Simulation summary

formula  symmetry  system  method  remark  result
Cd₂Zn₄S₃Se₃  P3m1  +0.5% (101̄0) biaxial strain  Stillinger-Weber (force field)  without LO-TO splitting  highest zone-center phonon 431 cm-1
HfTe₂  R3̄m  -  HSE06+D3(BJ)  -  lowest optical phonon at the zone centre (negative if imaginary) 96.89 cm⁻¹
HfRhCuAl  F4̄3m  -  HISS  -  elastic constant C44 54.14 GPa; Poisson's ratio (Hill average) 0.383; longitudinal speed of sound in a polycrystal 4.775 km/s; transverse speed of sound in a polycrystal 2.082 km/s; elastic Debye temperature 282.9 K
Y₂In₂SeS₅  P1  -  PBEsol  -  transverse speed of sound in a polycrystal 2.063 km/s; elastic Debye temperature 240.4 K
Sr2Co3Ge  R-3m  -  r2SCAN  doubtful: it relaxed to a cell whose proportions differ from the given one's by over 8%  formation energy 0.15 eV/atom
HfSi₂  P6₂22  at the lattice parameters of VSi₂  r2SCAN  -  mean distance to the nearest neighbour 2.467 Å; mean distance from the Hf site to its 10 nearest neighbours 2.568 Å
Hf₃NbNi₂  Fmm2  -  r2SCAN  -  lowest optical phonon at the zone centre (negative if imaginary) 99.29 cm⁻¹
Sr₂HgMoO₆  I4/m  -  HSE06  -  density 6.772 g/cm³; mean distance to the nearest neighbour 2.070 Å; lattice constant a 5.776 Å; lattice constant c 8.347 Å; mean distance from the Hg site to its 6 nearest neighbours 2.320 Å